Calculated properties

According to rVV10, niobium substituting for zirconium (Nb_{Zr}) (site 2 of 3) in Zr3S2Te4 (#156) (1 in 12) (remark: doubtful) has a substitution energy of 1.5 eV.
Experiment gives GeO2 (P42/mnm) a band gap of 4.68 eV (rutile). At the B3PW91 level, rutile germania shows a calculated largest energy gap near the Fermi level of 3.937 eV and a calculated E_LUMO − E_HOMO of 3.937 eV.
According to r2SCAN+SOC, oxygen substituting for nitrogen (O_{N}) (site 1 of 2) in Al5N4As (#8) (1 in 12) has an electronic DOS in a window of about ±0.4 eV centered on the Fermi energy of 0.062 states/eV per atom.
At the SCAN+rVV10 level, V substituting for Sn in SnPtO4 (P2/m) (1 in 4) shows a total magnetic moment per cell of 1 Bohr magnetons and a largest single-site spin moment (m_max) of 1.036 Bohr magnetons.
According to r2SCAN+SOC, a (100)-oriented WSi2C3 surface (#44) (9.1 Å film) has an electronic DOS in a window of about ±0.2 eV centered on the Fermi energy of 0.268 states/eV per atom.
At the HSE12s level, a (101)-oriented Sc2Cu2Sn surface (#127) (9.3 Å film) shows a calculated E_gap of 0.0 eV.
At the r2SCAN level, Zn4Ga (#12) shows an electronic DOS in a window of about ±0.4 eV centered on the Fermi energy of 0.263 states/eV per atom.
According to LDA, a (100)-oriented Co7Cu surface (#44) (3.7 Å film) (remark: doubtful: it includes the strain energy of another functional's geometry) has a surface formation energy of 3.5 J m⁻².